Simulation summary

- Na3Li3CoCl8 (R-3m, no. 166): r²SCAN+U Curie Weiss temperature -4.8 K
- enargite-type Cu3SbS4: HSE06 + SOC hole mass in the heaviest direction 1.3 m_e, hole density of states mass 1.2 m_e, effective density of valence states at 300 K 3.4e+19 per cm³
- YPt3B (P21/m, no. 11): r2SCAN field gradient Vzz (Y) -3.36 ×10²¹ V/m², field gradient's asymmetry (Y) 0.34, field gradient Vzz (B) -0.69 ×10²¹ V/m², field gradient's asymmetry (B) 0.25, quadrupole coupling size (B) 0.679 MHz, highest NQR line (B) 0.343 MHz
- FeCo3Ni8 (P-31m, no. 162): r2SCAN net moment 1.2 μB per atom
- YNiCu11 (C2/m, no. 12): r2SCAN shear modulus 52.1 GPa, Young's modulus 139 GPa, Poisson ratio 0.34, density 8.45 g/cm³, hydrostatic bulk modulus 143 GPa, universal anisotropy index 0.51
- Bi2MnF8 (C2/m, no. 12): r²SCAN+U shifted to the HSE06 gap refractive index at long wavelengths 1.82, electronic permittivity 3.31, refractive index at 589 nm 1.85, birefringence at long wavelengths 0.025, birefringence at 589 nm 0.024, Abbe number 43
- Cs2NaCrF6 (R-3m): r²SCAN+U mean Bader basin volume (Cs) 32.5 Å³, mean Bader basin volume (Na) 8.0 Å³, mean Bader basin volume (Cr) 7.4 Å³, mean Bader basin volume (F) 14.9 Å³
- Ti4VFe (C2/m, no. 12): r2SCAN energy of formation 0.0 eV per atom
- NaYI4 (P2/m, no. 10): r²SCAN+rVV10 electrons per atom (filled shells, Y 4d) 1.8, electrons per atom (filled shells, I 5p) 5.4, band centre from the valence band top (filled shells, I 5p) -1.39 eV
- BaIr4Si4 (I4/m, no. 87): r2SCAN volume 18 Å³ per atom
- BaIrAl4 (Pmma, no. 51): r2SCAN colour CIELAB (L*) 75, colour CIELAB (a*) -2, colour CIELAB (b*) 2, colour CIELAB (C*) 2
- CuCr4S8 (F-43m, no. 216): r2SCAN shear modulus 36.4 GPa, Young's modulus 93.1 GPa, Poisson ratio 0.28, density 3.84 g/cm³, hydrostatic bulk modulus 70.1 GPa, universal anisotropy index 0.06
- La3CuAu2 (Cmmm): r2SCAN (remark: metallic, and in good metals electrons carry most of the heat) bulk over shear modulus 3.16, longitudinal sound speed 3.16 km/s, transverse sound speed 1.49 km/s, mean sound speed 1.68 km/s, Debye temperature 168 K, minimum lattice thermal conductivity 0.39 W/(m K)
- Mg3PdPt2 (Cmmm, no. 65): r2SCAN energy of formation -0.9 eV per atom
- layered LiCoO2 (R-3m): r²SCAN+U shifted to the HSE06 gap refractive index at long wavelengths 2.21, electronic permittivity 4.89, refractive index at 589 nm 2.29, birefringence at long wavelengths 0.201, birefringence at 589 nm 0.226, Abbe number 20
- Ca2HfPt4Ge3 (P-4m2, no. 115): r2SCAN interband ε2 (3 eV) 11, interband ε2 (5 eV) 8.2